Calculations on PdV in P4/nmm with HSE06 yield a density of electronic states g(E) within roughly 0.2 eV on either side of the Fermi level of 0.714 states/eV per atom. Calculations on AlNiSc₂ in P4/mmm with PBEsol yield an atomic volume of 17.1 Å3/atom. Calculations on HfTa3Rh4 in Cm (+1.6% biaxial strain in the (001) plane) with PBEsol (remark: without LO-TO splitting) yield a top zone-centre optical mode of 205 cm^-1. Calculations on Y₃TeS₂ in P3̄m1 with r²SCAN yield an ab-plane electron-phonon resistivity at room temperature of 81.16 μΩ cm, a c-axis electron-phonon resistivity at room temperature of 112.2 μΩ cm, a λ of 1.100 and an electron mean free path at room temperature of 2.024 nm. Calculations on BSi₂As in I4̄2d (external pressure of 1.5 GPa) with vdW-DF3-opt2 yield a frequency of the lowest Γ-point optical mode (negative values denote imaginary frequencies) of 143.9 cm^-1. Calculations on NbTlOBr₄ in C2 with r2SCAN+rVV10 yield a d_min(Nb–first shell) of 1.767 Å and a maximum distance from Nb to its first-shell neighbors of 1.767 Å. With PBEsol, we obtain for TiFe5 in F-43m (at 5 GPa) an atomic volume of 11.5 Å3/atom. Calculations on GaAgSc₂ in Fm3̄m with PBEsol yield a density of electronic states g(E) within roughly 0.2 eV on either side of the Fermi level of 0.838 states/eV per atom and a mean Fermi velocity ⟨v_F⟩ of 2.582 10⁵ m/s.